r2SCAN + Boltzmann transport with a constant relaxation time predicts that LuNi2Al3 [P6/mmm] (r2SCAN-relaxed structure) (remark: this method missed its lab check on Hall coefficients for a constant mean free path; the mean Hall coefficient's sign depends on the scattering that is assumed) has an ordinary RH at 295 K (H ∥ a, low-field limit, negative if electron-like) of 3.51 ×10⁻¹⁰ m³/C, an ordinary weak-field Hall coefficient at 295 K with the field along the c axis (negative for electron-like carriers) of -4.20 ×10⁻¹⁰ m³/C and a directional mean of the ordinary Hall coefficient for ωcτ ≪ 1 at 295 K (RH < 0 for electrons) of 0.940 ×10⁻¹⁰ m³/C.
LAK + Boltzmann transport with a constant mean free path predicts that epsilon-TaN [P-62m] (r2SCAN-relaxed structure) (remark: the same calculation in r2SCAN missed its lab check; the mean Hall coefficient's sign depends on the scattering that is assumed) has an ordinary RH at 295 K (H ∥ a, low-field limit, negative if electron-like) of -0.122 ×10⁻¹⁰ m³/C, an ordinary weak-field Hall coefficient at 295 K with the field along the c axis (negative for electron-like carriers) of -3.89 ×10⁻¹⁰ m³/C and a directional mean of the ordinary Hall coefficient for ωcτ ≪ 1 at 295 K (RH < 0 for electrons) of -1.38 ×10⁻¹⁰ m³/C.
r2SCAN + Boltzmann transport with a constant relaxation time predicts that ε1-Cu3Ge (at the r2SCAN equilibrium geometry, lattice constants ordered a < c < b) (remark: this method missed its lab check on Hall coefficients for a constant mean free path) has an ordinary RH at 295 K (H ∥ a, low-field limit, negative if electron-like) of 1.33 ×10⁻¹⁰ m³/C, a normal Hall coefficient at 295 K (low field along b, negative for n-type conduction) of 0.510 ×10⁻¹⁰ m³/C, an ordinary weak-field Hall coefficient at 295 K with the field along the c axis (negative for electron-like carriers) of 1.06 ×10⁻¹⁰ m³/C and a directional mean of the ordinary Hall coefficient for ωcτ ≪ 1 at 295 K (RH < 0 for electrons) of 0.966 ×10⁻¹⁰ m³/C.
r2SCAN + SOC + Boltzmann transport with a constant relaxation time gives Nb5Ga13 [Cmmm] (r2SCAN-optimized geometry with lattice parameters c < a < b) (remark: the same calculation in r2SCAN missed its lab check on Hall coefficients for a constant mean free path; so anisotropic that a polycrystal's value can lie far from the mean) an ordinary RH at 295 K (H ∥ a, low-field limit, negative if electron-like) of 2.73 ×10⁻¹⁰ m³/C, a normal Hall coefficient at 295 K (low field along b, negative for n-type conduction) of 7.84 ×10⁻¹⁰ m³/C, an ordinary weak-field Hall coefficient at 295 K with the field along the c axis (negative for electron-like carriers) of 5.08 ×10⁻¹⁰ m³/C and a directional mean of the ordinary Hall coefficient for ωcτ ≪ 1 at 295 K (RH < 0 for electrons) of 5.22 ×10⁻¹⁰ m³/C.
RPBE + Boltzmann transport with electron-phonon scattering predicts that CaAu [Cmcm] (axes a < c < b) (remark: the same calculation in r2SCAN missed its lab check on Hall coefficients for a constant mean free path) has an ordinary RH at 295 K (H ∥ a, low-field limit, negative if electron-like) of -1.08 ×10⁻¹⁰ m³/C, a normal Hall coefficient at 295 K (low field along b, negative for n-type conduction) of 0.130 ×10⁻¹⁰ m³/C, an ordinary weak-field Hall coefficient at 295 K with the field along the c axis (negative for electron-like carriers) of -0.056 ×10⁻¹⁰ m³/C, a directional mean of the ordinary Hall coefficient for ωcτ ≪ 1 at 295 K (RH < 0 for electrons) of -0.334 ×10⁻¹⁰ m³/C and a lattice-scattering-limited Hall mobility at 295 K based on averages over directions of 2.2 cm²/Vs.
r2SCAN + Boltzmann transport with a constant relaxation time predicts that AuPb2 [I4/mcm] (r2SCAN structure) (remark: this method missed its lab check on Hall coefficients for a constant mean free path) has an ordinary RH at 295 K (H ∥ a, low-field limit, negative if electron-like) of -1.51 ×10⁻¹⁰ m³/C, an ordinary weak-field Hall coefficient at 295 K with the field along the c axis (negative for electron-like carriers) of 1.32 ×10⁻¹⁰ m³/C and a directional mean of the ordinary Hall coefficient for ωcτ ≪ 1 at 295 K (RH < 0 for electrons) of -0.564 ×10⁻¹⁰ m³/C.
LAK + Boltzmann transport with a constant relaxation time gives Ru7B3 [P63mc] (r2SCAN-relaxed structure) (remark: the same calculation in r2SCAN missed its lab check on Hall coefficients for a constant mean free path) an ordinary RH at 295 K (H ∥ a, low-field limit, negative if electron-like) of 4.02 ×10⁻¹⁰ m³/C, an ordinary weak-field Hall coefficient at 295 K with the field along the c axis (negative for electron-like carriers) of 10.1 ×10⁻¹⁰ m³/C and a directional mean of the ordinary Hall coefficient for ωcτ ≪ 1 at 295 K (RH < 0 for electrons) of 6.03 ×10⁻¹⁰ m³/C.
HSE06 + Boltzmann transport with a constant mean free path gives Hf2Pd2In [P4/mbm] (r2SCAN structure) (remark: the same calculation in r2SCAN missed its lab check; so anisotropic that a polycrystal's value can lie far from the mean) an ordinary RH at 295 K (H ∥ a, low-field limit, negative if electron-like) of 0.754 ×10⁻¹⁰ m³/C, an ordinary weak-field Hall coefficient at 295 K with the field along the c axis (negative for electron-like carriers) of 7.16 ×10⁻¹⁰ m³/C and a directional mean of the ordinary Hall coefficient for ωcτ ≪ 1 at 295 K (RH < 0 for electrons) of 2.89 ×10⁻¹⁰ m³/C.